With PBEsol on r2SCAN+rVV10 geometries, we obtain for a substrate-free ZrO₂ film with a thickness of 6 cation layers, cut parallel to the (001) plane of the polar Pca21 crystal (polar axis [001], 2 H₂O added to each side of the 27 Å² surface cell, positive and negative refer to the as-cut polarization) (remark: the same calculation in r2SCAN+rVV10 missed its lab check; the film left that phase as it relaxed, and what it became depends on the search; rough, as the bare film leaves this phase) an energy change from the bare film (per H2O taken up, negative if favorable) of -1.516 eV.

Calculations on a substrate-free HfO₂ film with a thickness of 2 cation layers, cut parallel to the (001) plane of the polar Pca21 crystal (polar axis [001], 2 H₂O added to each side of the 26 Å² surface cell, positive and negative refer to the as-cut polarization) with HSE06 on r2SCAN+rVV10 geometries (remark: the same calculation in r2SCAN+rVV10 missed its lab check; the film left that phase as it relaxed, and what it became depends on the search; rough, as the bare film leaves this phase) yield an energy change from the bare film (per H2O taken up, negative if favorable) of -1.120 eV.

With LDA on r2SCAN+rVV10 geometries, we obtain for a free-standing (112) film of 8 cation layers cut from tetragonal (P42/nmc) Hf0.5Zr0.5O2 (indexed on a 3.6 × 3.6 × 5.2 Å cell, Hf and Zr in alternate planes, with 1 × (3 O replaced by 2 N) on each face per 37 Å² cell) (remark: not checked against measurements; it may have no barrier to the lower form; rough, as the bare film leaves this phase; only metastable) an energy change from the bare film (per 3 O replaced by 2 N, taking up NH3 and giving off H2O, negative if favorable) of 4.792 eV.